r2SCAN meta-GGA predicts that an O atom (bonded to 1 In and 2 Ga; 2.52 Å from the defect) at interstitial H (charge -1; as H on metal; nearest metals Zn at 1.8 Å, In at 2.0 Å, In at 2.4 Å, Ga at 2.7 Å and Ga at 2.7 Å) in amorphous InGaZnO<sub>4</sub> quenched at 3 K/ps (remark: not checked against measurements; a learned potential made the glass; usually not the lowest form at this charge; without the cell's charged background, about 0.2 eV higher per unit of positive charge; with the core hole its sign may differ) has an initial-state O 1s binding-energy shift (relative to its element's mean in the defect-free film) of 0.02 eV and an initial-state O 1s binding-energy shift (relative to the same atom without the defect) of -0.20 eV.
a collision-limit estimate on ωB97M(2)//PBE0-D3(BJ) gives the gas-phase reaction YPh3 → YPh2 + Ph (remark: not checked against measurements) a log10 of an upper bound on the high-pressure rate constant in s⁻¹ (200 °C) of -17.8, a log10 of an upper bound on the high-pressure rate constant in s⁻¹ (300 °C) of -11.3 and a log10 of an upper bound on the high-pressure rate constant in s⁻¹ (400 °C) of -6.8.
RPBE//rev-vdW-DF2 gives CHOH(ads) on Cl-precovered Mo(110) with an Cl areal density of 5.3 × 10^14 cm⁻² (A = 1.12 nm²) (remark: the same calculation in rev-vdW-DF2 missed its lab check on clean surfaces; an adsorbed state may be short-lived) a change in adsorption energy from the clean surface (positive if weaker) of 0.43 eV.
CCSD(T)//ωB97X-D3(BJ) predicts that the gas-phase ion-pair formation e⁻ + TiCl2Br → TiClBr⁺ + Cl⁻ + e⁻ (remark: not checked against measurements) has a thermochemical threshold energy at 0 K of 9.05 eV.